formula  case  theory  remark  net spin magnetic moment in charge state +1 [μB]  largest Hirshfeld atomic magnetic moment, on C, in charge state +1 [μB]
La on Si's site with added H near the interface of nitrided SiO2 on the polar faces of 4H-SiC  interface 1, nitrided SiO$_{2}$ against the Si face ((0001)) of 4H-SiC, 2.9 Å into the 4H-SiC  HSE06  one site in one model  1  0.32